Calculated properties

MgZrPt6 [P4/mmm]
functional: r²SCAN
average Bader volume of Mg: 5.0 Å3
average Bader volume of Zr: 11.2 Å3
average Bader volume of Pt: 18.2 Å3

La₂(CN₂)NCl [Cmmm]
functional: HSE06
calculated E_gap: 2.74 eV

MgZrTi intermetallic [P4/nmm]
functional: r²SCAN
formation energy from the elements: 0.01 eV/atom

Ba₂LaAu₆ intermetallic [P6/mmm]
functional: r²SCAN
(ρλ)_max (worst transport axis): 32.4 ×10⁻¹⁶ Ω m²

calcium cobalt carbide Ca₃CoC₄ [C2/m]
functional: r²SCAN
elastic stiffness constant C46: 10.7 GPa

Ca₅LaAg₆ intermetallic [Cmmm]
functional: r²SCAN
hyperbolic spectral bandwidth Δ(ħω): 0.00 eV
interband ε2 averaged over 800–2500 nm: 19

Ag₆ZnIn intermetallic [R-3]
functional: r²SCAN
electric field gradient Vzz at In: -5.62 ×10²¹ V/m²
η of the EFG at In: 0.00
size of the In NMR quadrupolar coupling CQ: 105 MHz
highest In NQR frequency: 17.5 MHz

gold ruthenium fluoride AuRuF₆ [R-3]
functional: r²SCAN
calculated Eg^dir: 0.44 eV
calculated E_gap with SO coupling: 0.22 eV